| compound | system | theory | calculated widest gap near the Fermi level [eV] | calculated gap between filled and empty levels [eV] |
|---|---|---|---|---|
| orthorhombic SrGe2 | point defect Ba_Sr (9-fold site), substituted fraction x = 1/8 | hybrid DFT (HSE06) | 0.857 | 0.857 |